Calculated properties

r²SCAN on HSE06 geometries gives a complex of Si-site Zr and a Na interstitial defect in α-quartz SiO$_{2}$ (charge 0, spin 1/2, about C1 symmetry, nucleus: O with 1 Si at 1.58 Å, 1 Zr at 2.06 Å and 1 Na at 2.14 Å, 2.06 Å from the atom with the most spin) (remark: this charge is never the stable one; in a test radical the isotropic part was over 25% off the all-electron value) a Fermi contact hyperfine coupling a$_{iso}$ of ¹⁷O of -18.4 MHz and a ¹⁷O anisotropic hfi parameter (A∥ − a)/2 of -3.08 MHz.